DFT results

HfZrTaNbSn2 (Ama2) by BLYP (remark: doubtful: it includes the strain energy of another functional's geometry) → relative energy E_rel (reference: C2 ordering) -0.190 meV per atom
GaIn3AlN5 (gallium indium aluminum nitride) (R3m), -0.75% uniaxial strain along [11-20] by r2SCAN → calculated lowest direct bandgap 0.413 eV